DFT results

At the HSE06 level, Te substituting for Br (site 2 of 2) in CaHBr2 [P-1] (1 in 16) shows a lattice constant a of 4.364 Å, a lattice constant b of 7.422 Å, a lattice constant c of 10.35 Å, a mean distance from the doped site to its 3 nearest neighbours of 3.143 Å and a change in volume per atom of 5.685 %. According to SevenNet-0 (machine-learned potential), Ni12ZnSb3 [P4/mmm] has a bulk modulus of 183 GPa. At the OFR2 level, Ga2GeSe [I-42d] shows a mean electron mass of 0.03 m_e. At the r2SCAN+D3(BJ)-ATM level, neutral antisite Rh on the Na sublattice (site 2 of 2) in Na2LiRhCl6 [R3, #146] (30-atom cell, from the pure elements) (remark: doubtful: it includes the strain energy of another functional's geometry) shows a defect formation energy of 4.30 eV. At the HISS level, a Sc substitutional on Ni in NiAl2O4 [I4_1/amd, #141] (1 in 4) shows a density of states within about 0.4 eV of the Fermi level of 0.000 states/eV per atom, a net spin moment of the cell of 5 μB and a largest spin moment on one atom of 1.746 μB. At the HSE06 level, FePt2Pd2Ni3 [P2/m, #10] shows a density of states within about 0.4 eV of the Fermi level of 0.287 states/eV per atom, a spin polarisation near the Fermi level of -5.09 % and a largest spin moment on one atom of 3.580 μB. At the r2SCAN+SOC level, PtPd3Ni4Si8 [Pm, #6] shows a density of states within about 0.4 eV of the Fermi level of 0.258 states/eV per atom. At the HSE06 level, a S substitutional on Se (site 1 of 3) in Be2ZnSe3 [Cc, #9] (1 in 18) (remark: doubtful: it includes the strain energy of another functional's geometry) shows a substitution energy of -0.31 eV. At the PBEsol+SOC level, the (100) facet of SrPt2CuGa [I-4m2, #119] (6.3 Å film) (remark: doubtful) shows a density of states within about 0.2 eV of the Fermi level of 0.374 states/eV per atom. According to r²SCAN, Rb2WClI4Br [I4mm, #107] has a density of 4.744 g/cm³, a mean distance to the nearest neighbour of 2.881 Å, a lattice constant a of 8.278 Å, a lattice constant c of 9.989 Å, a mean distance from Br to its nearest neighbour of 2.477 Å and a mean distance from I to its nearest neighbour of 2.782 Å. At the MVS level, the (101) facet of SrRhGa [P4/nmm, #129] (15.0 Å film) shows a work function of 3.72 eV. At the PBEsol level, Li11MgNi4Ag2 [Cm] shows a volume of 13.7 Å³/atom. At the r²SCAN level, a Bi substitutional on Hf (site 3 of 3) in Hf5N2 [P-1, #2] (1 in 20) shows a lattice constant a of 5.618 Å, a lattice constant b of 6.077 Å, a lattice constant c of 7.594 Å, a mean distance from the doped site to its 3 nearest neighbours of 2.618 Å and a change in volume per atom of 1.502 %. At the BEEF-vdW level, TaNbMoP3 [Amm2, #38] shows a density of states within about 0.4 eV of the Fermi level of 0.314 states/eV per atom. According to r2SCAN+D3(BJ), NbWS2Te2 [Cm, #8] has a density of states within about 0.4 eV of the Fermi level of 0.505 states/eV per atom. According to r2SCAN-L, the (110) surface of HfTi4C5 [I4/m] (9.8 Å film) (remark: doubtful: it includes the strain energy of another functional's geometry) has a surface energy of 2.61 J/m2. At the r²SCAN level, the (110) facet of RuPdAs [F-43m, #216] (12.1 Å film) shows a mean distance to the nearest neighbour of 2.450 Å, a distance between the film's outermost nuclei of 10.22 Å and a shortest distance between two atoms of 2.394 Å. At the AM05 level, an In substitutional on Au (12-fold site) in MgAu5Al [P4/mmm, #123] (1 in 20) (remark: doubtful: it includes the strain energy of another functional's geometry) shows a substitution energy of 0.23 eV. According to rVV10, a S substitutional on Te (site 1 of 4) in In7GaTe4Se4 [Pm, #6] (1 in 8) has a substitution energy of -0.71 eV. According to LDA, a P substitutional on O (3-fold site) in Y2ScAlO6 [C2/m, #12] (1 in 36) has a net spin moment of the cell of 1 μB and a largest spin moment on one atom of 0.688 μB. According to r2SCAN+D3(BJ), MgI2 [P3m1, #156] has an energy of formation of -1.48 eV/atom. Experiment gives MgI2 (P-3m1) a formation enthalpy of -86 kcal/mol, or -1.24 eV/atom (298 K). At the r2SCAN+SOC level, Nb3WV2C6 [Pm, #6] shows a density of states within about 0.4 eV of the Fermi level of 0.432 states/eV per atom. At the r²SCAN level, the (100) facet of Ag2GaBS4 [I-4, #82] (5.5 Å film) shows an electron affinity of 3.74 eV. At the HSE06 level, CsInVCl6 [P312, #149] (remark: not the ground state) shows a largest spin moment on one atom of 2.615 μB.